Computed values

The reaction P-O + HBr → P-Br + H-O of one molecule with one P-O bond in amorphous phosphosilicate with a 1:8 phosphorus-to-silicon atom ratio (represented by Si32P4O74) (one representative bond, r = 1.56 Å, attacked atom P (neighbors O ×4), leaving atom O (neighbors P ×1, Si ×1, bond angle 127°)) was studied in transition-state theory on r2SCAN+rVV10 (remark: not checked against measurements; the glass is a bond-switching model; other bonds change too; the highest of 2 saddles; a higher saddle may lie on the way; no tunnelling or back reaction), where its lg A at 900 °C (prefactor A in s⁻¹, incl. ZPVE contribution) equals 11.4.
The reaction Ge-O + HCl → Ge-Cl + H-O of one molecule with one Ge-O bond in GeO2 with an amorphous structure (local geometry of one site selected for a low transition state: Ge–O 1.75 Å, Ge–O–Ge 128°, 4 O nearest neighbours at the attacked Ge, 2 Ge at the leaving O) was studied in transition-state theory on r2SCAN+rVV10 (remark: not checked against measurements; a learned potential made the glass; other bonds change too; the highest of 2 saddles; rough, as the saddle's unstable mode wasn't resolved; a higher saddle may lie on the way; no tunnelling or back reaction), where its lg A at 25 °C (prefactor A in s⁻¹, incl. ZPVE contribution) equals 10.0, its log10 of the first-order rate constant in s⁻¹ at 400 °C for a molecule adjacent to the bond equals 7.4, its log10(r/s⁻¹) for the per-bond rate r at 400 °C and an equilibrium gas pressure of 1 bar equals 4.4, its lg A at 400 °C (prefactor A in s⁻¹, incl. ZPVE contribution) equals 10.6, its log10 of the first-order rate constant in s⁻¹ at 900 °C for a molecule adjacent to the bond equals 9.0 and its log10(r/s⁻¹) for the per-bond rate r at 900 °C and an equilibrium gas pressure of 1 bar equals 4.7.
Within transition-state theory on r2SCAN+rVV10, the reaction Si-CH3 + H2S → Si-SH + CH4 of one molecule with one Si-CH3 bond in amorphous SiC:H dielectric whose H atomic fraction is 42% (represented by Si40C44H60) (one Si–C site (1.87 Å) chosen for a low transition state, Si attacked and bonded to 1 H and 3 C, C leaving and bonded to 3 H and 1 Si at 107°, 112° and 114° to the bond) (remark: not checked against measurements; the glass is a bond-switching model; no tunnelling or back reaction) is found to have a lg A at 900 °C (prefactor A in s⁻¹, incl. ZPVE contribution) of 13.8.
The reaction Ge-S + HCl → Ge-Cl + H-S of one molecule with one Ge-S bond in amorphous GeS2 (at one 2.27 Å bond picked as typical, with the attacked Ge bonded to 4 S, and the leaving S to 2 Ge at an angle of 82° to the bond) was studied in transition-state theory on r2SCAN+rVV10 (remark: not checked against measurements; a learned potential made the glass; a higher saddle may lie on the way; no tunnelling or back reaction), where its lg A at 25 °C (prefactor A in s⁻¹, incl. ZPVE contribution) equals 12.3, its log10 of the first-order rate constant in s⁻¹ at 400 °C for a molecule adjacent to the bond equals 3.2, its log10(r/s⁻¹) for the per-bond rate r at 400 °C and an equilibrium gas pressure of 1 bar equals -1.2, its lg A at 400 °C (prefactor A in s⁻¹, incl. ZPVE contribution) equals 12.4, its log10 of the first-order rate constant in s⁻¹ at 900 °C for a molecule adjacent to the bond equals 7.1 and its log10(r/s⁻¹) for the per-bond rate r at 900 °C and an equilibrium gas pressure of 1 bar equals 1.9.